When CaYPd4Al2 in P-6m2 is calculated with DFT (r2SCAN), the mean Bader basin volume (Ca) is 13.7 Å³, the mean Bader basin volume (Y) is 15.1 Å³, the mean Bader basin volume (Pd) is 25.7 Å³ and the mean Bader basin volume (Al) is 10.6 Å³.
We ran r2SCAN+rVV10 on TlS in R-3m and found that its mean Bader basin volume (Tl) is 23.9 Å³ and its mean Bader basin volume (S) is 25.5 Å³.
We ran DFT (r2SCAN) on YAg3Zn2 in P63/mmc, hexagonal and found that its mean Bader basin volume (Y) is 16.2 Å³, its mean Bader basin volume (Ag) is 20.5 Å³ and its mean Bader basin volume (Zn) is 17.1 Å³.
We ran DFT (r2SCAN) on SrAgAu2Al2 in P-3m1, trigonal and found that its mean Bader basin volume (Sr) is 20.1 Å³, its mean Bader basin volume (Ag) is 18.8 Å³, its mean Bader basin volume (Au) is 33.7 Å³ and its mean Bader basin volume (Al) is 10.4 Å³.
We ran r2SCAN+rVV10 on Cs3Ag2BiBr8 in P-3m1, trigonal and found that its mean Bader basin volume (Cs) is 41.7 Å³, its mean Bader basin volume (Ag) is 25.9 Å³, its mean Bader basin volume (Bi) is 21.6 Å³ and its mean Bader basin volume (Br) is 41.9 Å³.
When Rb2TiO3 in Cmcm is calculated with DFT (r2SCAN), the mean Bader basin volume (Rb) is 24.0 Å³, the mean Bader basin volume (Ti) is 7.7 Å³ and the mean Bader basin volume (O) is 16.3 Å³.
We ran DFT (r2SCAN) on RuTaO4 in I41md, tetragonal and found that its mean Bader basin volume (Ru) is 11.5 Å³, its mean Bader basin volume (Ta) is 9.1 Å³ and its mean Bader basin volume (O) is 11.7 Å³.
When Zr2CrB6 in P6/mmm, hexagonal is calculated with DFT (r2SCAN), the mean Bader basin volume (Zr) is 11.4 Å³, the mean Bader basin volume (Cr) is 9.8 Å³ and the mean Bader basin volume (B) is 9.0 Å³.